Simulation summary

With HSE06, we obtain for NiW₅Si₁₀P₂₀ (Cmc2₁) a calculated band-gap energy of 0.97 eV.
With DD-RSH-CAM with spin-orbit coupling, we obtain for beta-NaFeO2-type LISe a calculated band-gap energy of 3.17 eV. When it is measured, the band gap is 2.86 eV (orthorhombic, direct).
Calculations on delafossite CuAlO2 (R-3m) with HSE06 yield a calculated band-gap energy of 3.48 eV.
With HSE06, we obtain for VKN₂ (C2/c) a calculated band-gap energy of 1.95 eV.
With r²SCAN, we obtain for copper vanadium selenide (Cu₃VSe₄) (I4̄2m) a calculated band-gap energy of 0.00 eV.
With HSE06, we obtain for Sn₃Sc₄O₁₂ (P1̄) a calculated band-gap energy of 4.78 eV.
With r²SCAN, we obtain for Hf₃ScO₆ (Cmm2) a calculated band-gap energy of 0.00 eV.
With HSE06, we obtain for CaLuTiO4F (Pnma) a calculated band-gap energy of 5.23 eV.
With G0W0 with spin-orbit coupling, we obtain for Cd₂HgRb₂Te₄ (Ibam) a calculated band-gap energy of 2.18 eV.
Calculations on Bi₂CaO₆ (P4₂/mnm) with HSE06 yield a calculated band-gap energy of 0.94 eV.
Calculations on TiLi₂N₂ (Ibca) with HSE06 yield a calculated band-gap energy of 2.64 eV.
With HSE06, we obtain for LiMgZnBeScSe5 (Pm) a calculated band-gap energy of 2.19 eV.
Calculations on NiSb2 (Pnnm) with r²SCAN yield a calculated band-gap energy of 0.00 eV.
With HSE06, we obtain for Sn₈AlIn₁₄Zn₈GdSb₃₂ (P4̄) a calculated band-gap energy of 0.57 eV.
With evGW0, we obtain for cubic perovskite potassium tantalum oxide a calculated band-gap energy of 4.12 eV. In the lab, KTaO3 (Pm-3m) shows a band gap of 3.5 eV (perovskite).
With PBEsol, we obtain for BaSc4Ir3Zn (P4/nmm) a calculated band-gap energy of 0.00 eV.
With r²SCAN, we obtain for La₃NaGeSe₃ (I4₁32) a calculated band-gap energy of 0.29 eV.
Calculations on HfTiO4 (Pca21) with HSE06 yield a calculated band-gap energy of 4.63 eV. Experiment gives HfTiO4 (orthorhombic, Pbcn) an optical gap of 3.42 eV (nanostructure, nanocrystalline sputtered film, allowed indirect transition, optical transmission).
With HSE06, we obtain for Sr7Ag24CuF48 (Cmm2) a calculated band-gap energy of 0.21 eV.
With r2SCAN+rVV10, we obtain for AlLaTeO₆ (P3̄1c) a calculated band-gap energy of 4.51 eV.
With HSE06, we obtain for CaBa₂B₂N₄ (P2₁/c) a calculated band-gap energy of 3.60 eV.
Calculations on Be₂CO₄ (R3̄) with DD-r2SCANH yield a calculated band-gap energy of 11.41 eV.
With HSE06, we obtain for Ta₂NdO₅N (Pnma) (remark: 4f levels left out) a calculated band-gap energy of 3.48 eV.
Calculations on OsReB₃ (Pnnm) with r²SCAN yield a calculated band-gap energy of 0.00 eV.
With HSE06, we obtain for ZrSr₆O₈ (Fm3̄m) a calculated band-gap energy of 5.30 eV.
With G0W0 with spin-orbit coupling, we obtain for Ni₅Ta₃Sb₅ (C2) a calculated band-gap energy of 0.73 eV.
With r²SCAN, we obtain for Hf₃Pb₇O₂₀ (P2/c) a calculated band-gap energy of 0.87 eV.
With HSE06, we obtain for In8Ga6AlMoF32 (P-1) a calculated band-gap energy of 3.35 eV.
Calculations on Hf₃InSe₆ (P3̄1m) with r2SCAN+rVV10 yield a calculated band-gap energy of 0.00 eV.
Calculations on Pt₃Hg₂S₈ (R3̄m) with r²SCAN yield a calculated band-gap energy of 0.57 eV.
With r²SCAN, we obtain for Ti6Pt7Ge3As4 (R3) a calculated band-gap energy of 1.04 eV.
Calculations on Sr₅CsN₁₀ (P4/mmm) with PBEsol yield a calculated band-gap energy of 0.00 eV.